DFT results

compound; symmetry; system; functional; result
NiCo3B2; Fmm2; -; SOGGA; "density of electronic states g(E) within roughly 0.2 eV on either side of the Fermi level 1.237 states/eV per atom; spin polarization around the Fermi energy -54.68 %; largest atomic spin magnetic moment 0.882 μB"
TiNi2Si6; P-3m1; -3% biaxial strain in the (0001) plane; DFT-r2SCAN; "density of electronic states g(E) within roughly 0.2 eV on either side of the Fermi level 0.338 states/eV per atom; avg. in-plane stress (+ = tension) -11.08 GPa"
Mn2FeCo; Amm2; ε_biax = -1% in the (001) plane; DFT-PBEsol; "density of electronic states g(E) within roughly 0.2 eV on either side of the Fermi level 1.277 states/eV per atom; E_strain 3.872 meV per atom; avg. in-plane stress (+ = tension) -6.179 GPa"
ScCu3P2; P-3m1; on the lattice of YCu3P2; r2SCAN+rVV10+SOC; density of electronic states g(E) within roughly 0.2 eV on either side of the Fermi level 0.083 states/eV per atom
Mo3MnIr4; Cmmm; with the lattice vectors of V3MnIr4; DFT-r2SCAN; "density of electronic states g(E) within roughly 0.2 eV on either side of the Fermi level 0.691 states/eV per atom; spin polarization around the Fermi energy -9.53 %; largest atomic spin magnetic moment 3.362 μB"
IrCo4Ni3; P3m1; -; r2SCAN+rVV10; "density of electronic states g(E) within roughly 0.2 eV on either side of the Fermi level 0.951 states/eV per atom; spin polarization around the Fermi energy -59.68 %; largest atomic spin magnetic moment 1.963 μB"
Mg2LiCd3Cu2; C222; -; DFT-HSE06; density of electronic states g(E) within roughly 0.2 eV on either side of the Fermi level 0.227 states/eV per atom
Hf5Zn2Al; I4/mmm; with the lattice vectors of Ti5Zn2Al; optB88-vdW; density of electronic states g(E) within roughly 0.2 eV on either side of the Fermi level 0.701 states/eV per atom